First-principles data

Formula  System  Theory  Remark  Result
H-covered Si(110)  reaction GaCl3(g) + H* → GaCl2* + HCl(g) (exchange with a surface group; the two bonds swap partners) at a surface Si atom, 1.25 nm² cell  r2SCAN+rVV10  not checked against measurements  adsorption energy of the reactant before it reacts (negative values mean binding) -0.59 eV
α-cristobalite SiO₂(101) with single silanols (one OH per surface Si) at 4.9 per nm²  reaction O-InMe2* + NH3 → O-InMe(NH2)* + CH4 (co-reactant's ligand exchange; following O-H* + InMe3 → O-InMe2* + CH4; the grafted In is bonded to one O and one OH of the surface), 1.63 nm² cell  r2SCAN+rVV10  not checked against measurements  adsorption energy of the reactant before it reacts (negative values mean binding) -0.84 eV; energy of reaction between isolated reactants and isolated products -0.64 eV; energy of the separated products relative to the separated reactants, at the best site found -0.71 eV; reaction energy from separated reactants to adsorbed products, before desorption -0.81 eV; E_des of the gaseous product 0.17 eV
clean GaN(10-10)  reaction GeH4(g) → GeH3* + H* (dissociative adsorption; GeH3 goes to the N atom and H to the Ga atom) at two bonded surface atoms (bare Ga and bare N), 1.32 nm² cell  RPBE//r2SCAN+rVV10  not checked against measurements  adsorption energy of the reactant before it reacts (negative values mean binding) 0.08 eV; E(product) − E(separated reactants) -1.15 eV; best-site reaction energy, separated reactants to product (best of the sites found) -1.74 eV
clean Ge(111) 2×2 surface with Ge adatoms  reaction SiH4(g) → SiH3* + H* (dissociative adsorption; SiH3 goes to the Ge rest atom and H to the Ge adatom) at an adatom and the nearest rest atom (bare Ge and bare Ge), 1.66 nm² cell  RPBE//r2SCAN+rVV10  not checked against measurements  adsorption energy of the reactant before it reacts (negative values mean binding) 0.14 eV; E(product) − E(separated reactants) -0.23 eV
bare (0001) surface of β-Si₃N₄  etch step *Si + *NH2 + HF(g) → *Si-F + NH3(g) (HF turning NH2 into NH3; once the site has reacted with 2 HF), 1.50 nm² cell  r2SCAN+rVV10  not checked against measurements; the surface is metastable, as it has a lower form  ΔE_ads prior to reaction (< 0 when bound) -0.76 eV
otherwise H-passivated 4H-SiC (000-1) surface  reaction H(g) + CH3* → CH4(g) (abstraction by a radical) at a surface C atom, a neighbouring C bears H, 0.98 nm² cell  RPBE//r2SCAN+rVV10  not checked against measurements  ΔE_ads of the pre-reaction complex (negative when bound) 0.03 eV; E(separated products) − E(separated reactants) -1.45 eV; reaction energy from isolated reactants to adsorbed products (before desorption) -1.37 eV; desorption energy E_des of the gaseous product -0.08 eV